Computed values

hybrid DFT (HSE06) run on a-SiO2-coated a-InGaZnO4, Zn atom (bonded to 3 O at 2.00 to 2.07 Å and 1 S at 2.56 Å; bonded to the added S; 2.7 Å into the amorphous InGaZnO4 from the interface) at an O vacancy with added S (charge 0; 1.5 Å into the amorphous InGaZnO4 from the interface) in a stack (remark: one small model of the interface) finished: q_IAO(Zn) in the ground state = 1.48 e